DFT results

r²SCAN predicts that BaScPuO6 (barium scandium plutonium oxide) (P-31c) has an abs(m_spin) on Pu (SOC) of 1.06 Bohr magnetons and a net spin magnetic moment including spin–orbit interaction of 0.96 μB per formula unit.

r²SCAN predicts that K4NpO5 (P-1) has an abs(m_spin) on Np (SOC) of 0.93 Bohr magnetons.

r²SCAN predicts that HgIMnO6 (C2) has an abs(m_spin) on Mn (SOC) of 3.23 Bohr magnetons.

r²SCAN+U predicts that FrCuVF6 (francium copper vanadium fluoride) (Imma) has an abs(m_spin) on Cu (SOC) of 0.75 Bohr magnetons, an abs(m_spin) on V (SOC) of 1.51 Bohr magnetons and a net spin magnetic moment including spin–orbit interaction of 2.00 μB per formula unit.

r²SCAN gives Ra2YPtO6 (Fm-3m) an abs(m_spin) on Pt (SOC) of 0.19 Bohr magnetons and a net spin magnetic moment including spin–orbit interaction of 0.56 μB per formula unit.

r²SCAN+rVV10 predicts that CsRbTcI6 (P312) has an abs(m_spin) on Tc (SOC) of 2.32 Bohr magnetons.

r²SCAN gives Li3Cr2NpS6 (lithium chromium neptunium sulfide) (C2/m) an abs(m_spin) on Cr (SOC) of 2.78 Bohr magnetons and an abs(m_spin) on Np (SOC) of 3.30 Bohr magnetons.

r²SCAN predicts that Ti2VPtN (titanium vanadium platinum nitride) (P4/mmm) has an abs(m_spin) on V (SOC) of 1.23 Bohr magnetons.